intermetallic YMgPd6 (P4/mmm, No. 123) was studied in SCAN, where its mean density of states in a window of roughly ±0.2 eV centred on EF equals 0.871 states/eV per atom.
Pt3Pd3Ag3In2Ga (Cmm2, No. 35) was studied in BEEF-vdW, where its formation enthalpy equals -0.30 eV/atom.
In the lab, Hf2Zn (I4/mmm) shows a = 3.25, c = 11.21 Å (MoSi2 type). intermetallic Hf2Zn (I4/mmm, No. 139) was studied in r2SCAN, where its lattice parameter a equals 3.233 angstrom, its c equals 11.20 angstrom, its theoretical density equals 11.97 g/cm³ and its average nearest-neighbour interatomic distance equals 2.894 angstrom.
Within HISS+SOC, cesium sodium cadmium oxide (CsNaCdO2) (C2/m, No. 12) is found to have a computed minimum vertical band gap of 3.227 eV.
Within PBEsol, In2AlGaSbAs3 (Cm) is found to have a polycrystalline P-wave velocity of 4.315 km s⁻¹, a polycrystalline shear wave velocity of 2.388 km s⁻¹ and a Debye temperature ΘD from the average sound velocity of 264.6 K.
Al6P3As2Sb (Pmm2, No. 25) was studied in HSE06, where its computed minimum vertical band gap equals 1.633 eV.
Within MS2, ordered Mg0.75Hg0.25O (P-43m, No. 215) (remark: doubtful: it includes the strain energy of another functional's geometry) is found to have a formation enthalpy of -2.02 eV/atom.
Within SCAN, half-Heusler TiIrAs is found to have a formation enthalpy of -1.08 eV/atom.